compound	system	theory	remark	result
amorphous Ga-Zn oxide (Ga:Zn = 5:1)	Ga atom (bonded to 4 O; 3.10 Å from the defect) at interstitial H (charge -1; as H on metal; nearest metals Ga at 1.7 Å, Zn at 1.7 Å, Ga at 3.0 Å, Ga at 3.1 Å and Ga at 3.2 Å)	r2SCAN	not checked against measurements; a learned potential made the glass; usually not the lowest form at this charge; includes a lasting rearrangement of the glass; without the cell's charged background, about 0.2 eV higher per unit of positive charge; with the core hole its sign may differ	initial-state Ga 1s binding-energy shift (relative to its element's mean in the defect-free film) -0.67 eV; initial-state Ga 1s binding-energy shift (relative to the same atom without the defect) -0.10 eV
amorphous In-Ga-Zn oxide (In:Ga:Zn = 3:2:1)	Ga atom (bonded to 5 O; 3.01 Å from the defect) at interstitial H (charge -1; as a hydroxyl; nearest metals In at 2.6 Å, Zn at 2.6 Å, In at 2.7 Å, Ga at 2.8 Å and Ga at 3.0 Å)	r2SCAN	not checked against measurements; a learned potential made the glass; it may ionize in a larger cell; metals trap two of the electrons, and in HSE06 such forms are almost never as stable as charge +1; without the cell's charged background, about 0.2 eV higher per unit of positive charge; with the core hole its sign may differ	initial-state Ga 1s binding-energy shift (relative to its element's mean in the defect-free film) 0.16 eV; initial-state Ga 1s binding-energy shift (relative to the same atom without the defect) 0.11 eV
amorphous In-Ga-Zn oxide (In:Ga:Zn = 1:2:1)	Ga atom (neighbours O at 1.83, 1.83, 1.87 and 1.90 Å; nearest metal Ga at 3.10 Å), defect-free, quenched sample 5	r2SCAN	not checked against measurements; a learned potential made the glass	initial-state Ga 1s binding-energy shift (relative to its element's mean in the defect-free film) 0.20 eV
amorphous In-Ga oxide (In:Ga = 1:5)	Ga atom (neighbours O at 1.86, 1.90, 1.90, 1.91 and 2.05 Å; nearest metal Ga at 2.67 Å; 2.1 Å from the defect) at an O vacancy (charge +2; the missing O was bonded to 3 Ga; nearest metals Ga at 2.1 Å, Ga at 2.5 Å, Ga at 2.8 Å, Ga at 3.1 Å and Ga at 3.2 Å)	r2SCAN	not checked against measurements; a learned potential made the glass; without the cell's charged background, about 0.2 eV higher per unit of positive charge; with the core hole its sign may differ	initial-state Ga 1s binding-energy shift (relative to its element's mean in the defect-free film) 0.00 eV; initial-state Ga 1s binding-energy shift (relative to the same atom without the defect) 0.40 eV
amorphous In-Ga-O with In:Ga = 1:1	Ga atom (bonded to 4 O; 3.55 Å from the defect) at an O vacancy holding one H (charge +1; as H on metal; the missing O was bonded to 1 In and 2 Ga; nearest metals Ga at 1.9 Å, Ga at 1.9 Å, In at 2.4 Å, In at 3.4 Å and Ga at 3.5 Å)	r2SCAN	not checked against measurements; a learned potential made the glass; without the cell's charged background, about 0.2 eV higher per unit of positive charge; with the core hole its sign may differ	initial-state Ga 1s binding-energy shift (relative to its element's mean in the defect-free film) 0.47 eV; initial-state Ga 1s binding-energy shift (relative to the same atom without the defect) 0.04 eV
amorphous In-Ga-O with In:Ga = 1:2	Ga atom (bonded to 4 O; 3.16 Å from the defect) at interstitial H (charge +1; as a hydroxyl; nearest metals In at 2.5 Å, In at 2.5 Å, In at 2.7 Å, Ga at 2.7 Å and Ga at 2.7 Å)	r2SCAN	not checked against measurements; a learned potential made the glass; without the cell's charged background, about 0.2 eV higher per unit of positive charge; with the core hole its sign may differ	initial-state Ga 1s binding-energy shift (relative to its element's mean in the defect-free film) -0.39 eV; initial-state Ga 1s binding-energy shift (relative to the same atom without the defect) 0.25 eV
amorphous In-Ga-Zn oxide (In:Ga:Zn = 2:3:1)	Ga atom (neighbours O at 1.82, 1.85, 1.88 and 1.88 Å; nearest metal Ga at 3.06 Å; 2.41 Å from the defect) at interstitial H (charge +1; as a hydroxyl; nearest metals Ga at 2.4 Å, Ga at 2.6 Å, In at 2.7 Å, Ga at 2.8 Å and Ga at 3.0 Å)	r2SCAN	not checked against measurements; a learned potential made the glass; without the cell's charged background, about 0.2 eV higher per unit of positive charge; with the core hole its sign may differ	initial-state Ga 1s binding-energy shift (relative to its element's mean in the defect-free film) 0.30 eV; initial-state Ga 1s binding-energy shift (relative to the same atom without the defect) 0.27 eV
amorphous Ga-Zn oxide (Ga:Zn = 2:1)	Ga atom (bonded to 4 O; 3.57 Å from the defect) at interstitial H (charge +1; as a hydroxyl; nearest metals Ga at 2.4 Å, Ga at 2.6 Å, Zn at 2.6 Å, Ga at 2.6 Å and Zn at 3.2 Å)	r2SCAN	not checked against measurements; a learned potential made the glass; without the cell's charged background, about 0.2 eV higher per unit of positive charge; with the core hole its sign may differ	initial-state Ga 1s binding-energy shift (relative to its element's mean in the defect-free film) 0.20 eV; initial-state Ga 1s binding-energy shift (relative to the same atom without the defect) 0.26 eV
amorphous Ga-Zn-O with Ga:Zn = 1:1	Ga atom (bonded to 4 O; 3.48 Å from the defect) at an O vacancy holding one H (charge -1; as H on metal; the missing O was bonded to 2 Ga and 1 Zn; nearest metals Ga at 1.4 Å, Ga at 2.0 Å, Zn at 2.0 Å, Ga at 3.3 Å and Ga at 3.5 Å)	r2SCAN	not checked against measurements; a learned potential made the glass; metals trap two of the electrons; includes a lasting rearrangement of the glass; without the cell's charged background, about 0.2 eV higher per unit of positive charge; with the core hole its sign may differ	initial-state Ga 1s binding-energy shift (relative to its element's mean in the defect-free film) 0.60 eV; initial-state Ga 1s binding-energy shift (relative to the same atom without the defect) -0.03 eV
amorphous mixed oxide of indium, gallium and zinc in the atomic proportions 2:1:3	Ga atom (neighbours O at 1.82, 1.82, 1.87 and 1.91 Å; nearest metal Ga at 2.89 Å; 2.25 Å from the defect) at interstitial H (charge +1; as a hydroxyl; nearest metals Ga at 2.2 Å, Zn at 2.4 Å, Zn at 2.6 Å, Ga at 2.9 Å and In at 2.9 Å)	r2SCAN	not checked against measurements; a learned potential made the glass; without the cell's charged background, about 0.2 eV higher per unit of positive charge; with the core hole its sign may differ	initial-state Ga 1s binding-energy shift (relative to its element's mean in the defect-free film) 0.31 eV; initial-state Ga 1s binding-energy shift (relative to the same atom without the defect) 0.44 eV
amorphous In-Ga-Zn oxide (In:Ga:Zn = 1:1:2)	Ga atom (bonded to 4 O; 3.85 Å from the defect) at an O vacancy with one H 4.3 Å away (charge -1; as H on metal; the missing O was bonded to 2 In and 2 Zn; the metals nearest to the vacant site are In at 1.7 Å, Zn at 1.9 Å, Zn at 2.0 Å, Zn at 2.6 Å and Zn at 3.3 Å)	r2SCAN	not checked against measurements; a learned potential made the glass; it may ionize in a larger cell; metals trap two of the electrons, and in HSE06 such forms are almost never as stable as charge +1; includes a lasting rearrangement of the glass; without the cell's charged background, about 0.2 eV higher per unit of positive charge; with the core hole its sign may differ	initial-state Ga 1s binding-energy shift (relative to its element's mean in the defect-free film) -0.25 eV; initial-state Ga 1s binding-energy shift (relative to the same atom without the defect) 0.20 eV
amorphous phase of InGaZnO4 (3 K/ps quench)	Ga atom (bonded to 4 O; 3.13 Å from the defect) at an O vacancy with one H 3.6 Å away (charge -1; as H on metal; the missing O was bonded to 2 In and 1 Zn; the metals nearest to the vacant site are Zn at 1.4 Å, Ga at 1.5 Å, In at 2.4 Å, Zn at 2.9 Å and Zn at 3.5 Å)	r2SCAN	not checked against measurements; a learned potential made the glass; metals trap two of the electrons, and in HSE06 such forms are almost never as stable as charge +1; without the cell's charged background, about 0.2 eV higher per unit of positive charge; with the core hole its sign may differ	initial-state Ga 1s binding-energy shift (relative to its element's mean in the defect-free film) -0.52 eV; initial-state Ga 1s binding-energy shift (relative to the same atom without the defect) 0.04 eV
amorphous In-Ga-Zn oxide (In:Ga:Zn = 1:4:1)	Ga atom (bonded to 3 O and 1 H; to 4 O without the defect; 1.48 Å from the defect) at an O vacancy holding one H (charge -1; as H on metal; the missing O was bonded to 2 Ga and 1 Zn; nearest metals Ga at 1.5 Å, Ga at 1.5 Å, Zn at 2.1 Å, Zn at 3.5 Å and Zn at 3.6 Å)	r2SCAN	not checked against measurements; a learned potential made the glass; metals trap two of the electrons, and in HSE06 such forms are almost never as stable as charge +1; without the cell's charged background, about 0.2 eV higher per unit of positive charge; with the core hole its sign may differ	initial-state Ga 1s binding-energy shift (relative to its element's mean in the defect-free film) -0.26 eV; initial-state Ga 1s binding-energy shift (relative to the same atom without the defect) -0.06 eV
amorphous In-Ga-Zn oxide (In:Ga:Zn = 3:1:2)	Ga atom (with a share of the trapped electrons; neighbours O at 1.87, 1.97 and 2.01 Å; nearest metal Zn at 2.47 Å; 4.79 Å from the defect) at interstitial H (charge -1; as a hydroxyl; nearest metals Ga at 2.3 Å, Zn at 2.6 Å, In at 2.7 Å, Ga at 2.8 Å and In at 2.8 Å)	r2SCAN	not checked against measurements; a learned potential made the glass; it may ionize in a larger cell; metals trap two of the electrons, and in HSE06 such forms are almost never as stable as charge +1; without the cell's charged background, about 0.2 eV higher per unit of positive charge; with the core hole its sign may differ	initial-state Ga 1s binding-energy shift (relative to its element's mean in the defect-free film) -0.35 eV; initial-state Ga 1s binding-energy shift (relative to the same atom without the defect) -0.42 eV
amorphous Ga2O3	Ga atom (bonded to 4 O; to 5 O without the defect; 2.25 Å from the defect) at an O vacancy (charge 0; the missing O was bonded to 3 Ga; nearest metals Ga at 1.4 Å, Ga at 1.8 Å, Ga at 2.2 Å, Ga at 2.8 Å and Ga at 3.0 Å)	r2SCAN	not checked against measurements; a learned potential made the glass; with the core hole its sign may differ	initial-state Ga 1s binding-energy shift (relative to its element's mean in the defect-free film) 0.49 eV; initial-state Ga 1s binding-energy shift (relative to the same atom without the defect) 0.49 eV
amorphous In-Ga-O with In:Ga = 2:1	Ga atom (bonded to 5 O; 2.82 Å from the defect) at interstitial H (charge -1; as a hydroxyl; nearest metals Ga at 2.5 Å, In at 2.6 Å, In at 2.7 Å, Ga at 2.8 Å and In at 3.5 Å)	r2SCAN	not checked against measurements; a learned potential made the glass; it may ionize in a larger cell; metals trap two of the electrons, and in HSE06 such forms are almost never as stable as charge +1; without the cell's charged background, about 0.2 eV higher per unit of positive charge; with the core hole its sign may differ	initial-state Ga 1s binding-energy shift (relative to its element's mean in the defect-free film) 0.00 eV; initial-state Ga 1s binding-energy shift (relative to the same atom without the defect) 0.12 eV